DFT results

1. La5Sb2AsN [No. 123]: r2SCAN+rVV10 ħω_p (intraband, unscreened) 2.91 eV, minimum Drude plasma frequency over polarization directions 1.52 eV, energy of the lowest-lying plasmon 12.21 eV, absorptance averaged over the solar spectrum in the opaque limit 62 %, T_lum (film thickness 10 nm) 44 %, width of the hyperbolic frequency range 0.00 eV
2. LiLuSiO4 [No. 62]: r2SCAN with spin–orbit coupling valence-band spin splitting 0.00 meV, valence-band spin-splitting coefficient α 0.00 eV Å, CB spin splitting 0.00 meV, k-linear conduction-band spin-splitting coefficient 0.00 eV Å
3. BiMgNi2O6 [No. 146]: r2SCAN+U density of states at the Fermi energy 0.20 per eV per atom
4. Ba2Zn7Ga [No. 115]: r2SCAN ħω_p (intraband, unscreened) 4.39 eV, minimum Drude plasma frequency over polarization directions 3.39 eV, energy of the lowest-lying plasmon 10.23 eV, negative of the ratio of the real to the imaginary part of the permittivity at 633 nm 0.57, absorptance averaged over the solar spectrum in the opaque limit 34 %, T_lum (film thickness 10 nm) 26 %
5. BaPd3Ga [Cm]: r2SCAN density of states at the Fermi energy 0.37 per eV per atom
6. C11H14N4 [No. 2]: r2SCAN+rVV10 shifted to the HSE06 gap index of refraction at 57° to the b-axis for a wavelength of 589 nm 1.67, refractive index n for 589 nm light polarised at 23° to the c axis 1.81, refractive index at 589 nm in a direction 30° from the a axis 1.91
7. Co3GaAl3 [No. 166]: r2SCAN mass density 6.06 g/cm³
8. RbLuZnO3 [No. 63]: r2SCAN average Rb Bader charge 0.85 e, average Lu Bader charge 2.16 e, average Zn Bader charge 1.14 e, average O Bader charge -1.39 e
9. Cs2MoO2S2 [No. 14]: r2SCAN+rVV10 shifted to the HSE06 gap refractive index at 589 nm in a direction 24° from the a axis 1.98, index of refraction for b-polarized light (589 nm) 2.03, refractive index n for 589 nm light polarised at 50° to the c axis 2.28
10. Ca2Au3InAl4 [No. 115]: r2SCAN magnitude of the In quadrupole coupling constant 187 MHz, highest-frequency In NQR line 31.2 MHz
11. Ca3Mg4Cu2 [C2/m]: r2SCAN Ca 3d partial density of states at the Fermi level per eV per Ca atom 0.75, Cu 3d partial density of states at the Fermi level per eV per Cu atom 0.050
12. Pt9InAl2 [No. 123]: r2SCAN plasma frequency ωp 4.28 eV, RMS Fermi velocity 3.96 ×10⁵ m/s, ρ0λ product 11.7 ×10⁻¹⁶ Ω m², lowest plasma frequency ωp 3.57 eV, plasma frequency along the direction where it is highest 4.59 eV, resistivity scaling figure of merit ρλ for the best axis 10.2 ×10⁻¹⁶ Ω m²
13. ScNiIrSi2 [No. 119]: r2SCAN per-atom electron population of the occupied Sc(3d) states 1.9, DOS-weighted average of E − EF over occupied Sc 3d states -2.40 eV, per-atom electron population of the occupied Ni(3d) states 8.9, DOS-weighted average of E − EF over occupied Ni 3d states -2.66 eV, per-atom electron population of the occupied Ir(5d) states 8.2, DOS-weighted average of E − EF over occupied Ir 5d states -3.98 eV
14. ScTiAl6 [No. 123]: r2SCAN volume-normalized absorption cross section of a small nanosphere in water (400–700 nm) 12 μm²/μm³, volume-normalized absorption cross section of a small nanosphere in water (700–1350 nm) 6.8 μm²/μm³
15. BaCaMgSe3 [No. 63]: HSE06 calculated min. direct gap 2.93 eV, calculated electronic band gap Eg with SOC included 2.71 eV, calculated min. direct gap (incl. SOC) 2.89 eV
16. Rb4PoS [R-3m]: r2SCAN+rVV10 electric field gradient Vzz at Po 12.7 ×10²¹ V/m², (Vxx − Vyy)/Vzz at the Po site 0.00, electric field gradient Vzz at S -1.84 ×10²¹ V/m², (Vxx − Vyy)/Vzz at the S site 0.00, magnitude of the S quadrupole coupling constant 3.09 MHz, highest-frequency S NQR line 1.54 MHz
17. Mg8Au2In3 [No. 65]: r2SCAN dNN(Mg–Au) 2.70 Å, dNN(Mg–In) 3.02 Å
18. Y2Fe3 [No. 64]: r2SCAN formation enthalpy 0.10 eV per atom
19. Bi2SnSe4 [No. 166]: r2SCAN+rVV10 energy separation between the two highest valence bands 0.50 eV
20. HoWO4Br [No. 2]: HSE06 (remark: 4f levels left out) calculated band gap 3.70 eV
21. Sr2Cu(PO4)2 [No. 12]: r2SCAN+U dNN(P–O) 1.52 Å, dNN(Cu–O) 1.94 Å, dNN(Sr–O) 2.47 Å
22. TaPd9In2 [No. 123]: r2SCAN L* value 86, colour parameter a* -4, CIELAB b* 7, colour coordinate C* (CIELAB) 8
23. La6RuSb2 [No. 189]: r2SCAN+rVV10 average La Bader charge 0.93 e, average Ru Bader charge -2.02 e, average Sb Bader charge -1.78 e
24. PtCu7Zn4 [No. 2]: r2SCAN worst-axis resistivity scaling figure of merit ρ0 × λ 10.1 ×10⁻¹⁶ Ω m²